Q: What does PBEsol give for TeSO6 [R-3] (remark: without LO-TO splitting)?
A: The ω_max(Γ) is 773 cm^-1.

Q: What does WC give for rhombohedral Hf2SiN4 [#160] (remark: doubtful: it includes the strain energy of another functional's geometry)?
A: The ΔEf is -1.41 eV per atom.

Task: estimate the r2SCAN result for tetragonal BaSrHf2O6 [#121] (remark: doubtful).
Answer: orientationally averaged effective hole mass (harmonic average) 2.304 m_e

Q: What does PBE+D3(BJ) give for trigonal Mo4S4SeTe3 [#156]?
A: The length of lattice vector a is 3.285 Å, the c is 25.51 Å, the density ρ is 6.785 g/cm3, the avg. NN distance rNN is 2.520 Å, the minimum first-shell distance around Se is 2.536 Å and the longest Se bond length in the first coordination shell is 2.536 Å.

Task: estimate the r²SCAN+D3(BJ) result for rhombohedral Al2SeS [#160].
Answer: theoretical band gap Eg 1.65 eV

Q: What does SCAN give for defect chalcopyrite mercury gallium sulfide [#82]?
A: The theoretical band gap Eg is 1.95 eV.
Experiment gives it a band gap of 2.84 eV (defect chalcopyrite, 298 K).

Task: estimate the PET-OMat-S (machine-learned potential) result for Pb6W2O10Br3Cl [Amm2] (-1% uniaxial strain along [001]).
Answer: total energy per atom referenced to zero strain 0.246 meV/atom and uniaxial stress (+ tensile, − compressive) -0.427 GPa

Q: What does PBEsol give for rhombohedral Cd2Zn3SeTe4 [#160] (-2.4% [1-100] uniaxial strain)?
A: The average electron effective mass is 0.07 m_e.